Crystal & Symmetry & Case & Theory & Remark & Result \\
\hline
Cl substituting for Si at the coincidence interface of Si-terminated NiSi2(111) with Ti-terminated TiN(111) & - & one solute atom per 0.88 nm², matched at 7:12 surface cells, rotated by 10.9°, TiN strained by -2.8% and -2.8% & RPBE & the same calculation in r2SCAN missed its lab check; an idealized interface, with no sites tried inside the TiN; the conductor would break within itself first & Rice-Wang change in the work of separation per solute atom (negative if embrittling) (solute on the TiN fracture surface) -3.93 eV \\
SiO2 on strained Si0.75Ge0.25(110) lattice-matched in plane to Si & - & O atom (bonded to 2 Si at 1.62 to 1.69 Å with an angle of 126°; 3.2 Å from the defect's centre; 0.9 Å into the amorphous SiO2 from the interface) at a Si dangling bond (backed by two Si and one Ge) (charge -1; 0.6 Å into the Si0.75Ge0.25 from the interface) in a stack & PBEsol ΔSCF on HSE06 geometries & atoms' shifts narrowly missed their lab check; one small model of the interface & core-level O 1s binding-energy shift (relative to the same atom without the defect) -0.50 eV; initial-state part of the O 1s shift (relative to the same atom without the defect) -0.47 eV; final-state (screening) part of the O 1s shift (relative to the same atom without the defect) -0.03 eV \\
a-GaZnO (Ga:Zn = 2:1) & - & O atom (bonded to 3 Ga at 1.86 to 2.02 Å), defect-free, quenched sample 2 & r²SCAN & such values missed their lab check; a learned potential made the glass & quadrupole coupling C_Q of ¹⁷O 3.67 MHz; field-gradient asymmetry η 0.85 \\
Be-doped rock-salt MgO (4 Be replacing Mg in 16 formula units) & - & one quasi-random cell, (001) film clamped to the lattice of NbN, space group P1, pseudocubic axes a ≤ b & r2SCAN+rVV10 & not checked against measurements; the rock-salt cell is far from its ideal form; includes local shifts around the defects & mean polar displacement of Mg along a 0.108 Å; mean polar displacement of Mg along b 0.066 Å; mean polar displacement of Mg along c 0.008 Å; ionic polarization from formal charges 27.6 μC/cm² \\
Al & Fm-3m & cleavage through a sheet of interstitial H in the (111) plane, 4.84 H per nm² or 1 per 3 primitive cells of the plane, neutral cell, cut between atomic planes 2.30 Å apart & r²SCAN & not checked against measurements & change in the rigid work of separation per H atom (from the pure crystal's) -0.52 eV; peak traction (in rigid separation) 10.6 GPa; relative change in the peak traction (from the pure crystal's) -23.0 % \\
Si dangling bond with two Si and one O back bonds near the Si(001)/HfSiO4 interface & - & 0.6 Å into the Si from interface 2, the lower (001) face of Si against HfSiO4, total charge 0, reaction: Si-H → bare Si + H in a nearby bond & r2SCAN + harmonic transition-state theory & one path at one site in one model; the products have a lower arrangement; only H's modes are counted; no tunnelling; the same calculation in HSE06 missed its lab check & kinetic isotope effect on the reverse rate, hydrogen over deuterium (at 125 °C) 1.7; kinetic isotope effect on the reverse rate, hydrogen over deuterium (at 400 °C) 1.5 \\
F diffusion in bulk bcc W & - & - & RPBE & the same calculation in r2SCAN missed its lab check & migration barrier of the interstitial F 0.33 eV \\
bcc Mo(110) / D022 Al3Hf(112) junction & - & listed from the bottom up, matched at 12:3 surface cells, strained by up to 0.8%, close-packed rows parallel & PBEsol+SOC + Landauer transport & the same calculation in r2SCAN missed its lab check on sharp joins of pure metals; an idealized interface & specific resistance 1.81 fΩ m²; mean electron reflection probability (incident from the lower Mo) 73.8 %; mean electron reflection probability (incident from the upper Al3Hf) 36.5 %; Landauer conductance per area 0.3043 ×10¹⁵ S/m² \\
Cu(111) (clean surface) & - & Cl atom (in Cl2Mo; bonded to Mo, and to Cu of the surface; one of 2 alike) of the adsorbed product of the step MoCl3* → MoCl2* + Cl* (earlier: MoCl5 dissociates at its bond to Cl, then the fragment gives Cl to the face), coverage 1.14 per nm² & RPBE ΔSCF on r2SCAN+rVV10 geometries & not checked against measurements; the product may have lower forms & core-level Cl 2p3/2 binding-energy shift (relative to Cl bonded to H in gaseous HCl, after adding the adsorbate-free surface's work function) -4.41 eV \\
bare Ru(0001) slab & - & reaction [C2H3O2]* + Hf(MeCp)2Me(OMe) → Me* + [C2H3O2]Hf(MeCp)2(OMe)* (Hf(MeCp)2Me(OMe) = methoxo(methyl)bis(methylcyclopentadienyl)hafnium) at a full inhibitor layer of acetic acid (bound by AcOH → C2H3O2* + ½ H2; 7.6 per nm²), 1.57 nm² cell, gas at 10 Pa & transition-state theory on r2SCAN+rVV10 & not checked against measurements; from a constrained structure, not a true saddle; the final products' energy is unknown; with estimated vibrations & log10 of the net rate per site in s⁻¹, ignoring competing reactions (150 °C) -48.2; log10 of the net rate per site in s⁻¹, ignoring competing reactions (250 °C) -39.9; log10 of the net rate per site in s⁻¹, ignoring competing reactions (350 °C) -34.1 \\
bare wurtzite ZnO(10-10) & - & reaction Zn* + 2 Hhfac(g) → Zn vacancy holding 2 H + Zn(hfac)2(g) at a top Zn atom (originally bonded to 3 O), 1.34 nm² cell & HSE06-D3(BJ)//r2SCAN+rVV10 & r2SCAN+rVV10 missed its lab check on which materials etch; a structure isn't fully relaxed & overall reaction energy per atom removed -1.02 eV \\
formation of SnCl3 and CH3Cl from SnCl4 and CH3 via gas-phase abstraction & - & - & PBE0-D3(BJ)//ωB97X-D3(BJ) & - & reaction enthalpy at 298 K -11.4 kJ/mol \\
regular network Ga-O bond near the interface of a-In3GaZn2O8 with an a-Al2O3 overlayer & - & 0.4 Å into the amorphous Al2O3 from interface 1, total charge 0, reaction: Ga-O + H2O → Ga-OH + H-O & HISS & one path at one site in one model; the end is hardly a minimum; the products have a lower arrangement; not checked against measurements & reverse barrier 0.05 eV; reaction energy (final less initial state) 0.76 eV \\
gaseous FeCpEt(CO) & - & name: carbonyl(cyclopentadienyl)(ethyl)iron & ωB97M-V//ωB97X-D3(BJ) & - & Fe 3d share of the extra electron's orbital in the rearranged anion 84 %; C 2p share of the extra electron's orbital in the rearranged anion 7 %; Fe 4s share of the extra electron's orbital in the rearranged anion 6 %; root-mean-square radius of the extra electron's orbital in the rearranged anion 1.2 Å \\
one W atom adsorbed on bare NiSi(010) (Pnma, b < a and b < c) & - & - & transition-state theory on r2SCAN+rVV10 & this method missed its lab check on barriers; the thin slab distorts; the surface is metastable, as it has a lower form & rate per path of hopping in the easiest direction (25 °C) 1.4e-28 s⁻¹; rate per path of hopping in the easiest direction (100 °C) 2.1e-20 s⁻¹; rate per path of hopping in the easiest direction (250 °C) 4.3e-11 s⁻¹; rate per path of hopping in the easiest direction (400 °C) 6.2e-06 s⁻¹ \\
gaseous SnMeI2⁻ & - & singlet, anion of: diiodo(methyl)tin & ωB97X-D3(BJ) & - & Sn-C distance 2.197 Å; Sn-I distance (center to ligand) 2.813 Å; C-Sn-I angle 92 degrees; I-Sn-I angle 98 degrees \\
anatase TiO2 & - & Sb atom occupying a Ti lattice site (Sb(Ti)) & HSE & - & distance from the Sb atom to its nearest neighbour, O (charge +1) 1.96 Å; displacement of the Sb atom from the lattice site (charge +1) 0.00 Å \\
gaseous Fe(C8H18N)2 (C8H18N has SMILES CC(C)(C)[N-]C(C)(C)C) & - & from the crystal with space group P212121, 4 formula units per primitive cell & rev-vdW-DF2 & - & dipole moment 0.01 D; mean Fe-N bond length 1.872 Å \\
m-HfO2 & - & Sc atom occupying a Hf lattice site (Sc(Hf)), charge 0, spin 1/2, about C1 symmetry, nucleus: Sc with 7 O at 2.05 to 2.33 Å, part of the defect, 2.19 Å from the atom with the most spin & DD-PBE0 on HSE06 geometries & a lower, rearranged state exists & net spin on the atom (in its Voronoi cell) -0.009 electrons \\
non-crystalline In–Ga–Zn oxide with [In]:[Ga]:[Zn] = 1:2:1 & - & Zn atom (bonded to 4 O; 3.98 Å from the defect) at interstitial H (charge +1; as a hydroxyl; nearest metals Zn at 2.5 Å, Zn at 2.5 Å, Zn at 2.5 Å, Ga at 3.2 Å and Ga at 3.2 Å) & LAK on r2SCAN geometries & such values missed their lab check; a learned potential made the glass & quadrupole coupling C_Q of ⁶⁷Zn -19.8 MHz \\
SiH3(NiPr2) on the α-cristobalite SiO2(101) facet with 4.9 Si–CH3 moieties per nm² & - & coverage 0.61 per nm², intact & r2SCAN+rVV10 & not checked against measurements & adsorption energy (negative if bound) -0.42 eV \\
rock-salt GaN doped with 41.7 at.% Lu (cation basis) & - & stress-free, one quasi-random Ga28Lu20N48 cell & HSE06 on r2SCAN+rVV10 geometries & this method missed its lab check & theoretical band gap (counting any defect levels) 2.55 eV \\
monoclinic ZrO2 & P21/c & Si–O complex (Si(Zr)–O(i)), charge 0, atom: Si with 5 O at 1.66 to 1.80 Å, part of the defect & PBEsol ΔSCF on r2SCAN geometries & such values missed their lab check; the frozen core may make Si's shifts 10 to 20% too large & core-level Si 2p binding-energy shift (relative to Si on Zr's site at charge 0) 0.03 eV \\
gaseous Ru(CO)3(OH2) & - & name: aquatricarbonylruthenium & PBE0-D3(BJ)//ωB97X-D3(BJ) & not checked against measurements & vertical ionization energy 7.72 eV; adiabatic ionization energy 6.88 eV; vertical electron affinity 0.65 eV; adiabatic electron affinity (the anion is in loosely held pieces) 1.27 eV; anion vertical detachment energy (the anion is in loosely held pieces) 2.47 eV \\